Calculated properties

Task: estimate the r2SCAN meta-GGA result for BaRhIn4 in Cmcm.
Answer: electric field gradient (EFG) Vzz at barium nuclei 6.25 ×10²¹ V/m², η of the EFG at Ba 0.49, absolute value of eQV_zz/h at the barium nucleus 35.7 MHz, maximum barium nuclear quadrupole resonance (NQR) frequency 18.5 MHz, electric field gradient (EFG) Vzz at rhodium nuclei 1.48 ×10²¹ V/m² and η of the EFG at Rh 0.28

Q: What does r2SCAN+rVV10 give for Tl3Sr2USe6 in C2/m?
A: The bulk-to-shear modulus ratio is 1.85, the longitudinal acoustic velocity is 3.04 km s⁻¹, the transverse speed of sound is 1.70 km s⁻¹, the average elastic wave velocity vm is 1.90 km s⁻¹, the Debye temperature is 180 K and the minimum lattice thermal conductivity κ_min is 0.37 W/(m K).

Q: What does r2SCAN meta-GGA give for ErMo₆Se₈ in No. 148?
A: The real part of the dielectric constant at a wavelength of 633 nm is 22 and the imaginary part of the dielectric function at 633 nm is 10.

Task: estimate the r2SCAN meta-GGA result for ZrCuSn in No. 62.
Answer: theoretical VBM–CBM gap 0.00 eV

Q: What does r2SCAN meta-GGA give for SrNiPdBi₂ in No. 11?
A: The absorption cross section per unit volume of a small sphere in water from 400 to 700 nm is 23 μm²/μm³ and the absorption cross section per unit volume of a small sphere in water from 700 to 1350 nm is 6.8 μm²/μm³.

Task: estimate the r2SCAN+rVV10 result for Rb₂KAg₃Bi₂ in No. 166.
Answer: absolute value of eQV_zz/h at the potassium nucleus 0.276 MHz, maximum potassium nuclear quadrupole resonance (NQR) frequency 0.138 MHz, electric field gradient (EFG) Vzz at silver nuclei -17.0 ×10²¹ V/m², η of the EFG at Ag 0.27, electric field gradient (EFG) Vzz at bismuth nuclei 21.0 ×10²¹ V/m² and η of the EFG at Bi 0.00

Task: estimate the r2SCAN meta-GGA result for B2 CaPd.
Answer: lightness (L*) 85, a* coordinate in CIELAB color space 1, b* (CIELAB color) 18 and chroma in the CIE L*a*b* colour space 18

Q: What does r2SCAN shifted to the HSE06 gap give for LuAlO₃ in No. 140?
A: The refractive index perpendicular to the c axis at 589 nm is 1.95 and the refractive index along the c axis at 589 nm is 2.03.
Experimentally, LuAlO3 (Pnma) has a refractive index of 1.94 (298 K, Ce-activated) and a refractive index of 1.94 (single crystal, at 365 nm, Ce-activated).

Q: What does r2SCAN meta-GGA give for Hf₃PtAl₃Ge₂ in No. 189?
A: The DOS(EF) (with SOC) is 0.53 per eV per atom.

Q: What does r2SCAN+rVV10 give for BaLaAuTe₃ in No. 11?
A: The effective electron mass in the b direction is 0.30 m_e, the effective mass of electrons at an angle of 5° to the crystallographic a axis is 0.37 m_e and the conduction-band effective mass at 5° from the normal to the (001) plane is 2.0 m_e.

Q: What does r2SCAN+SOC give for C₁₅H₁₃Cl₂N₅Zn in No. 15?
A: The VB spin splitting is 0.00 meV, the valence-band spin-splitting constant is 0.00 eV Å, the spin splitting of the conduction band is 0.00 meV and the SOC-induced spin-splitting parameter α (conduction band) is 0.00 eV Å.

Task: estimate the r2SCAN meta-GGA result for Hf₂Cr₄Zn₃C₃ in No. 15.
Answer: carbon 2p occupation number per atom 3.3 and EF-referenced center of mass of the occupied C 2p partial DOS -4.38 eV